Computed values

Task: estimate the PBEsol result for Fe_5 on single-layer MoTe₂ (lowest-lying isomer found, unreacted with the support) (remark: the same calculation in r2SCAN+rVV10 missed its lab check; rests on an intact structure that is metastable against reacting with the surface).
Answer: binding energy relative to separate adsorbed clusters of 3 and 2 atoms (positive if bound) 0.31 eV